Calculated properties

Crystal & System & Method & Remark & Result \\
\hline
amorphous In-Ga-Zn-O (In:Ga:Zn = 5:1:3) & In atom (bonded to 6 O at 2.12 to 2.35 Å), defect-free, quenched sample 1 & LAK on r2SCAN geometries & such values missed their lab check, which had only other elements; a learned potential made the glass & ¹¹⁵In quadrupolar coupling constant C_Q -147 MHz \\
am-In₂O₃ & In atom (bonded to 5 O; 3.60 Å from the defect) at interstitial H (charge -1; as a hydroxyl; nearest metals In at 2.7 Å, In at 2.8 Å, In at 2.9 Å, In at 3.0 Å and In at 3.1 Å) & HSE06 on r2SCAN geometries & such values missed their lab check, which had only other elements; a learned potential made the glass; it may ionize in a larger cell; metals trap two of the electrons, and in HSE06 such forms are almost never as stable as charge +1 & ¹¹⁵In quadrupolar coupling constant C_Q -211 MHz \\
amorphous In-Ga-Zn-O (In:Ga:Zn = 3:1:2) & In atom (with a share of the trapped electrons; neighbours O at 2.05, 2.10 and 2.23 Å; nearest metal In at 2.82 Å; 4.08 Å from the defect) at an O vacancy holding one H (charge -1; as H on metal; the missing O was bonded to 3 In and 1 Zn; nearest metals Zn at 1.7 Å, In at 2.1 Å, In at 2.4 Å, In at 2.5 Å and In at 3.5 Å) & r²SCAN & such values missed their lab check, which had only other elements; a learned potential made the glass; it may ionize in a larger cell; metals trap two of the electrons, and in HSE06 such forms are almost never as stable as charge +1; the sign means little, as η is near 1 & ¹¹⁵In quadrupolar coupling constant C_Q -296 MHz; asymmetry ηQ of the quadrupole coupling tensor 0.91 \\
a-InGaZnO₄ (low density, 5.24 g/cc) & In atom (with a share of the trapped electrons; neighbours O at 2.06, 2.21, 2.23, 2.31 and 2.33 Å; nearest metal In at 2.74 Å; 2.71 Å from the defect) at interstitial H (charge -1; as a hydroxyl; nearest metals Zn at 2.6 Å, In at 2.7 Å, In at 2.7 Å, Ga at 3.0 Å and Ga at 3.3 Å) & HSE06 on r2SCAN geometries & such values missed their lab check, which had only other elements; a learned potential made the glass; metals trap two of the electrons, and in HSE06 such forms are almost never as stable as charge +1; includes a lasting rearrangement of the glass & ¹¹⁵In quadrupolar coupling constant C_Q 265 MHz; asymmetry ηQ of the quadrupole coupling tensor 0.15 \\
amorphous In-Ga-O with In:Ga = 1:1 & In atom (bonded to 5 O and 1 H; to 6 O without the defect; 2.02 Å from the defect) at an O vacancy holding two H (charge 0; as two H on metals; the missing O was bonded to 1 In and 2 Ga; nearest metals Ga at 1.9 Å, Ga at 2.0 Å, In at 2.2 Å, In at 3.5 Å and Ga at 3.7 Å) & r²SCAN & such values missed their lab check, which had only other elements; a learned potential made the glass & ¹¹⁵In quadrupolar coupling constant C_Q 210 MHz; asymmetry ηQ of the quadrupole coupling tensor 0.53 \\
amorphous In-Zn-O with In:Zn = 2:1 & In atom (bonded to 6 O; 3.35 Å from the defect) at interstitial H (charge -1; as H on metal; nearest metals Zn at 1.6 Å, Zn at 1.7 Å, In at 3.0 Å, Zn at 3.3 Å and In at 3.4 Å) & LAK on r2SCAN geometries & such values missed their lab check, which had only other elements; a learned potential made the glass; usually not the lowest form at this charge & ¹¹⁵In quadrupolar coupling constant C_Q 273 MHz \\
amorphous In-Ga-Zn-O (In:Ga:Zn = 1:1:2) & In atom (bonded to 5 O; to 6 O without the defect; 3.01 Å from the defect) at interstitial H (charge +1; as a hydroxyl; nearest metals Ga at 2.4 Å, Zn at 2.6 Å, Zn at 2.8 Å, Ga at 2.8 Å and In at 3.0 Å) & r²SCAN & such values missed their lab check, which had only other elements; a learned potential made the glass & ¹¹⁵In quadrupolar coupling constant C_Q 318 MHz; asymmetry ηQ of the quadrupole coupling tensor 0.33 \\
amorphous In-Ga-Zn-O (In:Ga:Zn = 10:1:1) & In atom (bonded to 6 O at 2.09 to 2.57 Å), defect-free, quenched sample 1 & r²SCAN & such values missed their lab check, which had only other elements; a learned potential made the glass & ¹¹⁵In quadrupolar coupling constant C_Q 205 MHz; asymmetry ηQ of the quadrupole coupling tensor 0.41 \\
amorphous In-Zn oxide (In:Zn = 1:1) & In atom (bonded to 5 O; 3.78 Å from the defect) at interstitial H (charge +1; as a hydroxyl; nearest metals Zn at 2.5 Å, Zn at 2.6 Å, Zn at 2.6 Å, Zn at 2.7 Å and Zn at 2.7 Å) & HSE06 on r2SCAN geometries & such values missed their lab check, which had only other elements; a learned potential made the glass; the structure isn't a minimum in HSE06; includes a lasting rearrangement of the glass & ¹¹⁵In quadrupolar coupling constant C_Q -268 MHz \\
amorphous In-Zn oxide (In:Zn = 1:2) & In atom (bonded to 5 O at 2.03 to 2.32 Å), defect-free, quenched sample 1 & LAK on r2SCAN geometries & such values missed their lab check, which had only other elements; a learned potential made the glass; the sign means little, as η is near 1 & ¹¹⁵In quadrupolar coupling constant C_Q -307 MHz \\
amorphous In-Ga-Zn oxide (In:Ga:Zn = 2:1:2) & In atom (bonded to 5 O at 2.09 to 2.18 Å) (the lower in coupling of 2 such), defect-free, quenched sample 3 & HSE06 on r2SCAN geometries & such values missed their lab check, which had only other elements; a learned potential made the glass & ¹¹⁵In quadrupolar coupling constant C_Q 181 MHz \\
amorphous In-Zn-O with In:Zn = 1:5 & In atom (neighbours O at 2.16, 2.17, 2.17 and 2.23 Å; H at 1.76 Å; nearest metal Zn at 3.05 Å; 1.76 Å from the defect) at an O vacancy holding two H (charge +2; as one H on metal and a hydroxyl; the missing O was bonded to 3 In; nearest metals In at 2.1 Å, In at 2.2 Å, In at 2.9 Å, Zn at 3.5 Å and In at 3.6 Å) & r²SCAN & such values missed their lab check, which had only other elements; a learned potential made the glass & ¹¹⁵In quadrupolar coupling constant C_Q -212 MHz; asymmetry ηQ of the quadrupole coupling tensor 0.55 \\
amorphous In-Ga-O with In:Ga = 1:2 & In atom (bonded to 6 O at 2.09 to 2.24 Å), defect-free, quenched sample 1 & LAK on r2SCAN geometries & such values missed their lab check, which had only other elements; a learned potential made the glass & ¹¹⁵In quadrupolar coupling constant C_Q 167 MHz \\
amorphous In-Ga-Zn oxide (In:Ga:Zn = 4:1:1) & In atom (with a share of the trapped electrons; neighbours O at 2.14, 2.15, 2.20 and 2.22 Å; nearest metal In at 3.02 Å; 1.61 Å from the defect) at an O vacancy (charge 0; the missing O was bonded to 4 In; nearest metals In at 1.6 Å, In at 2.0 Å, In at 2.2 Å, In at 2.6 Å and Ga at 3.7 Å) & LAK on r2SCAN geometries & such values missed their lab check, which had only other elements; a learned potential made the glass; it may ionize in a larger cell & ¹¹⁵In quadrupolar coupling constant C_Q 164 MHz; asymmetry ηQ of the quadrupole coupling tensor 0.87 \\
amorphous In-Ga-Zn-O (In:Ga:Zn = 5:1:6) & In atom (bonded to 6 O; 2.82 Å from the defect) at interstitial H (charge -1; as a hydroxyl; nearest metals Zn at 2.3 Å, Zn at 2.4 Å, Zn at 2.8 Å, Zn at 2.8 Å and In at 2.8 Å) & HSE06 on r2SCAN geometries & such values missed their lab check, which had only other elements; a learned potential made the glass; it may ionize in a larger cell; metals trap two of the electrons, and in HSE06 such forms are almost never as stable as charge +1; includes a lasting rearrangement of the glass & ¹¹⁵In quadrupolar coupling constant C_Q 188 MHz \\
amorphous In-Ga-O with In:Ga = 3:1 & In atom (bonded to 6 O; 3.93 Å from the defect) at an O vacancy (charge 0; the missing O was bonded to 2 In and 1 Ga; nearest metals Ga at 1.6 Å, In at 2.0 Å, In at 2.2 Å, Ga at 3.0 Å and In at 3.5 Å) & LAK on r2SCAN geometries & such values missed their lab check, which had only other elements; a learned potential made the glass & ¹¹⁵In quadrupolar coupling constant C_Q 274 MHz \\
amorphous In-Ga-Zn-O (In:Ga:Zn = 2:2:1) & In atom (bonded to 6 O at 2.03 to 2.42 Å), defect-free, quenched sample 8 & LAK on r2SCAN geometries & such values missed their lab check, which had only other elements; a learned potential made the glass & ¹¹⁵In quadrupolar coupling constant C_Q -317 MHz \\
amorphous In-Ga-Zn oxide (In:Ga:Zn = 4:2:3) & In atom (bonded to 5 O; 3.91 Å from the defect) at interstitial H (charge -1; as H on metal; nearest metals In at 1.8 Å, Ga at 2.3 Å, Ga at 2.7 Å, Zn at 2.8 Å and Zn at 3.0 Å) & r²SCAN & such values missed their lab check, which had only other elements; a learned potential made the glass; usually not the lowest form at this charge & ¹¹⁵In quadrupolar coupling constant C_Q -130 MHz; asymmetry ηQ of the quadrupole coupling tensor 0.78 \\
amorphous In-Ga-Zn-O (In:Ga:Zn = 2:1:1) & In atom (bonded to 5 O at 2.06 to 2.31 Å), defect-free, quenched sample 1 & r²SCAN & such values missed their lab check, which had only other elements; a learned potential made the glass & ¹¹⁵In quadrupolar coupling constant C_Q -161 MHz; asymmetry ηQ of the quadrupole coupling tensor 0.30 \\
amorphous In-Ga-Zn-O (In:Ga:Zn = 3:1:1) & In atom (bonded to 6 O; to 5 O without the defect; 2.62 Å from the defect) at interstitial H (charge -1; as a hydroxyl; nearest metals In at 2.6 Å, In at 2.6 Å, In at 3.2 Å, Ga at 3.3 Å and Zn at 3.7 Å) & r²SCAN & such values missed their lab check, which had only other elements; a learned potential made the glass; metals trap two of the electrons, and in HSE06 such forms are almost never as stable as charge +1 & ¹¹⁵In quadrupolar coupling constant C_Q -270 MHz; asymmetry ηQ of the quadrupole coupling tensor 0.89 \\
amorphous In-Ga-Zn oxide (In:Ga:Zn = 1:3:2) & In atom (bonded to 5 O; 2.49 Å from the defect) at interstitial H (charge +1; as a hydroxyl; nearest metals Zn at 2.5 Å, In at 2.5 Å, Ga at 2.5 Å, Zn at 2.6 Å and In at 2.7 Å) & HSE06 on r2SCAN geometries & such values missed their lab check, which had only other elements; a learned potential made the glass & ¹¹⁵In quadrupolar coupling constant C_Q 224 MHz \\
amorphous In-Ga-Zn-O (In:Ga:Zn = 2:3:1) & In atom (bonded to 6 O; 3.89 Å from the defect) at an O vacancy (charge 0; the missing O was bonded to 1 In and 2 Ga; nearest metals Ga at 1.5 Å, Ga at 1.5 Å, In at 2.3 Å, Ga at 2.7 Å and Ga at 3.5 Å) & LAK on r2SCAN geometries & such values missed their lab check, which had only other elements; a learned potential made the glass & ¹¹⁵In quadrupolar coupling constant C_Q 306 MHz \\